Computed values

compound & case & theory & remark & result \\
\hline
amorphous InGaZnO₄ with 6.9 OH groups/nm² & Cl atom (bonded to In; accepting an H bond from O; one of 2 alike) of intact adsorbed InCl3, at a coverage of 0.86/nm² & r2SCAN+rVV10 & one small patch, and a learned potential made the glass; the surface is metastable, as it has a lower form; partly dissociated, with a bond stretched by over 18%; a bond of the surface opens & bond length Cl-In 2.36 Å; hydrogen-bond length from H to its acceptor (accepted from O) 2.33 Å; height above the adsorbate-free surface's top heavy atom 1.2 Å \\
clean Ir(111) & Cl atom (in Cl2In; bonded to In) of reacted InCl3 (split into Cl2In (on Ir) and Cl (on Ir)), at a coverage of 0.98/nm² & r2SCAN+rVV10 & other products may be lower & bond length Cl-In 2.31 Å; height above the adsorbate-free surface's top heavy atom 4.5 Å \\